According to HSE06, P on Si's site with added H near the interface of HfO2/SiO2 on Si0.75Ge0.25(001) strained to Si (2.1 Å into the Si0.75Ge0.25 from interface 1, the upper (001) face of Si0.75Ge0.25 against SiO2) (remark: one site in one model; includes a wider rearrangement of the stack; not checked against measurements) has a binding energy of H relative to an interstitial H 6.6 Å into the Si₀.₇₅Ge₀.₂₅, EF at the VBM of Si₀.₇₅Ge₀.₂₅ (positive = bound) of 1.27 eV, a H trapping energy relative to the H interstitial 6.6 Å into Si₀.₇₅Ge₀.₂₅ (positive = bound), EF at the gap center of Si₀.₇₅Ge₀.₂₅ of 2.19 eV and a dissociation energy to interstitial H 6.6 Å inside the Si₀.₇₅Ge₀.₂₅, Fermi level at the bottom of the Si₀.₇₅Ge₀.₂₅ conduction band of 1.90 eV.